Computed values

Formula  Space group  Case  Method  Remark  Result
bare, unpassivated (-111) surface of the monoclinic polymorph of HfO2  -  Cl atom (bonded to Hf) of intact adsorbed HfCl4, θ = 0.76 nm⁻²  r²SCAN+rVV10  partly dissociated, with a bond stretched by over 18%  bond length Cl-Hf 2.33 Å; height above the adsorbate-free surface's top heavy atom 3.5 Å
Cl at the Σ11 (332)[1-10] symmetric tilt grain boundary in fcc Cu  -  one solute atom per 1.20 nm²  RPBE  the same calculation in r2SCAN missed its lab check  segregation energy from a substitutional site in bulk Cu (negative if bound) (most stable site) -0.82 eV
monoclinic Ga2O3  -  W-on-Ga substitution (WGa), charge-state-specific ground-state geometry  DFT (r2SCAN)  not checked against measurements  transition level above valence band (+2/+1) 2.27 eV; pressure coefficient of the transition level's height above the valence band (+2/+1) 5 meV/GPa; pressure coefficient of the transition level's depth below the conduction band (+2/+1) 40 meV/GPa
pristine (100) face of TiN  -  ordered monolayer of the phosphonic acid C12H11O3P (R-PO(OH)2 → RPO3H* + ½ H2, R = biphenyl-4-yl), coverage 3.2 molecules nm⁻², 2 per surface cell  BEEF-vdW on rev-vdW-DF2 geometries  not checked against measurements  reaction energy per molecule (from the uncoated surface and the gas, negative if favourable) -3.20 eV; work function of the uncoated surface 3.15 eV
hydrogen-terminated silicon (110) surface with one H atom on each topmost Si  -  (tert-butyl)phosphine adsorbed, A = 1.25 nm² per cell  rev-vdW-DF2//r²SCAN+rVV10  not checked against measurements  molecular adsorption energy (negative if bound) -0.31 eV
Mg-doped wurtzite ZnO with Mg on 33.3% of cation sites  -  (0001)-oriented film at +2% biaxial strain, single Zn32Mg16O48 special quasirandom structure, monodomain  r²SCAN+rVV10  not checked against measurements  elastic constant C11 201 GPa; elastic constant C12 116 GPa; elastic constant C13 107 GPa; elastic constant C33 147 GPa; elastic constant C44 49 GPa
In-Zn-O in the amorphous phase (In:Zn at. ratio 1:1)  -  O atom (neighbours Zn at 1.98 Å (which has 4 O), Zn at 2.00 Å (4 O), Zn at 2.06 Å (4 O), In at 2.17 Å (5 O); 2.73 Å from the defect) at an O vacancy (charge 0; the missing O was bonded to 3 In; nearest metals In at 1.8 Å, In at 1.9 Å, In at 2.7 Å, Zn at 3.0 Å and Zn at 3.3 Å), 1 eV broadening, energies calibrated against the measured ZnO peak  LAK with a full core hole on r²SCAN geometries  not checked against measurements; a learned potential made the glass  peak cross-section of the O K-edge absorption (1st of 5 peaks) 0.92 Mb; peak cross-section of the O K-edge absorption (2nd of 5 peaks) 1.02 Mb; peak cross-section of the O K-edge absorption (3rd of 5 peaks) 0.68 Mb; peak cross-section of the O K-edge absorption (4th of 5 peaks) 0.40 Mb; peak cross-section of the O K-edge absorption (5th of 5 peaks) 0.42 Mb
Sc3TlC  Pm-3m  r2SCAN structure  HSE06 + Boltzmann transport with a constant relaxation time  the same calculation in r2SCAN missed its lab check on Hall coefficients for a constant mean free path; its Fermi surface is small, so slight doping could change this greatly  ordinary weak-field Hall coefficient at 295 K (negative if electron-like) -127 ×10⁻¹⁰ m³/C
3C-SiC  F-43m  Al on Si's site, charge -1, no free-carrier scattering, 1e20 defects/cm³  HSE06 (partly with r²SCAN force constants) + T-matrix and Boltzmann transport  the same calculation in r2SCAN missed its lab check on dopants that give free carriers  mean phonon-defect scattering rate from the mass change alone (2 THz) 0.00010 ns⁻¹; mean phonon-defect scattering rate from the mass change alone (3 THz) 0.00056 ns⁻¹; mean phonon-defect scattering rate from the mass change alone (4 THz) 0.0019 ns⁻¹; mean phonon-defect scattering rate from the mass change alone (6 THz) 0.013 ns⁻¹; mean phonon-defect scattering rate from the mass change alone (8 THz) 0.075 ns⁻¹; mean phonon-defect scattering rate from the mass change alone (12 THz) 0.38 ns⁻¹
the aqueous cleavage of the Si-O bond of Si(OSiH3)3-OSiH3 (a cluster model of SiO2) by H3PO4  -  3 further explicit waters, etchant at 1 mol/L, associative path  ωB97M-V/C-PCM//B3LYP-D4  this method missed its lab check; the change with temperature is unreliable  log10 of the Eyring rate per bond in s⁻¹ (80 °C, 1 mol/L of etchant) -0.5; log10 of the Eyring rate per bond in s⁻¹ (160 °C, 1 mol/L of etchant) -0.4
NF3 on an a-SiO2 surface with an OH density of 4.1 nm⁻²  -  coverage 0.69 per nm², reacted: split into NOF (with O from the surface, unbound) and 2 × F (on Si), 2 F-N bonds opened  HSE06-D3//r²SCAN+rVV10  the same calculation in r2SCAN+rVV10 missed its lab check; one small patch, and a learned potential made the glass; the surface is metastable, as it has a lower form; other products may be lower  reactive adsorption energy from the gas (negative if exothermic) -4.36 eV
Gd,Ta-codoped polar orthorhombic HfO2 (Pca2₁) with 12.5% Gd and 12.5% Ta on the cation sites  -  unstressed, a single quasi-random Hf24Gd4Ta4O64 supercell, uniform P reversal in which polar and spacer layers trade places  r²SCAN+rVV10  -  mean travel of the anions relative to the cations 0.568 Å; effective charge of an anion over its travel -1.95 e
gas-phase dissociative electron attachment e⁻ + AlMe2(GeH3) → AlMe2 + GeH3⁻  -  -  PBE0-D3(BJ)//ωB97X-D3(BJ)  not checked against measurements  thermochemical threshold energy at 0 K 1.33 eV
clean Si0.75Ge0.25(001)-2×1  -  band of the rock of SiH2 bonded to Si (mixed with the wag of SiH2 bonded to Si; one mode per cell) at the reacting site after the step Si2H6(g) → Si2H5* + H* (at the two atoms of one dimer (bare Si and bare Si)), in-plane cell area of 2.4 nm²  r²SCAN+rVV10  not checked against measurements; this method's intensities are noisy on Si and Ge, and weak ones by twofold or more; the product may have lower forms  infrared intensity (per cell, field normal to the surface) 12 km/mol
low-density amorphous InGaZnO4 (5.24 g/cm³)  -  O atom (neighbours Ga at 1.89 Å (which has 3 O), Ga at 1.97 Å (4 O), In at 2.12 Å (5 O); 2.36 Å from the defect) at an O vacancy (charge +1; the missing O was bonded to 2 In, 1 Ga and 1 Zn; nearest metals Ga at 1.8 Å, Zn at 2.3 Å, In at 2.4 Å, In at 3.1 Å and Ga at 3.7 Å)  LAK on r²SCAN geometries  a learned potential made the glass; this form is never the stable one in HSE06  net s spin on the atom (in its PAW sphere) 0.011 electrons; net p spin on the atom (in its PAW sphere) 0.059 electrons
HI(ads) → H(ads) + I(ads) on Ru(0001) with 5.9 I atoms per nm² preadsorbed  -  in-plane cell area 1.02 nm²  RPBE//rev-vdW-DF2  the saddle is mainly another motion than the bond's breaking  reverse activation barrier from the separately adsorbed products 1.25 eV